First-principles data

r2SCAN+rVV10//rev-vdW-DF2 run on N(CH3)2* + HCOOH* → HN(CH3)2* + HCOO* on Mo(321) (remark: not checked against measurements) finished: ΔrE for separately adsorbed species = -0.15 eV
PBEsol on HSE06 geometries run on SiO2 on the polar faces of 4H-SiC (model 3), interstitial C (charge -1; spin moment 1 μB; 0.4 Å into the amorphous SiO2 from the interface at the C face (000-1) of 4H-SiC; nearest its centre are C at 0.0 Å, O at 1.4 Å and C at 1.4 Å) in a stack (remark: atoms' shifts narrowly missed their lab check; one small model of the interface; a lower structure may be missing) finished: initial-state O 1s BE with the defect minus that without it, for one atom 1.4 Å from the defect center = -0.56 eV, initial-state C 1s BE with the defect minus that without it, for one atom 1.4 Å from the defect center = -1.97 eV, initial-state Si 2p BE with the defect minus that without it, for one atom 2.0 Å from the defect center = -0.80 eV, defect-induced chemical shift of the silicon 2p binding energy (initial state, one atom, lower-valued of 2 environments at 2.4 Å from the defect centre) = -0.94 eV, defect-induced chemical shift of the silicon 2p binding energy (initial state, one atom, higher-valued of 2 environments at 2.4 Å from the defect centre) = -0.71 eV, initial-state O 1s BE with the defect minus that without it, for one atom 2.5 Å from the defect center = -1.48 eV